Calculated properties

HSE predicts that Li on Zn's site next to N on O's site in InGaZnO4 (space group P2/m) (Ga and Zn ordered in rows, charge +3, spin 1/2, on the O site with 2 Ga and 2 Zn at a mean 1.99 Å, about C1 symmetry, nucleus: N with 2 O at 1.32 to 1.38 Å and 1 Li at 1.86 Å, part of the defect and with the most spin) has a spin-up minus spin-down p occupation in the atom's PAW sphere of 0.469 electrons.

r2SCAN + one-dimensional multiphonon theory with HSE06 coupling predicts that B on Si's site next to a vacancy of O in α-quartz SiO2 (space group P3221) (net spin 1 μB at charge 0 and 0 μB at charge -1) (remark: the pair isn't bound at some charges; one vibration describes it poorly; near or past the s-wave limit, so it only shows fast capture; depends on where the coupling is taken; such values missed their lab check badly, and real capture can be far faster) has an electron-capture cross section of the 0 charge state at room temperature, direct multiphonon process of 1.7e-13 cm².